Calculated properties

r2SCAN ΔSCF on r2SCAN+rVV10 geometries predicts that a surface Ru atom (bonded to 9 Ru, and to Ga of the adsorbate; level with the adsorbate-free surface's top heavy atom; one of 3 alike) beside reacted GaMe3 (split into CH3Ga (on Ru) and 2 × CH3 (on Ru)) on bare (0001)-oriented ruthenium surface (coverage 0.99 per nm²) (remark: its lab check passed, but had no case like this; other products may be lower) has a core-level Ru 3d5/2 binding energy (from the Fermi level, calibrated to one measured line) of 279.61 eV, a core-level Ru 3d5/2 binding-energy shift (relative to the substrate's own line) of -0.38 eV, an initial-state part of the Ru 3d5/2 shift (relative to the substrate's own line) of -0.35 eV and a final-state (screening) part of the Ru 3d5/2 shift (relative to the substrate's own line) of -0.03 eV.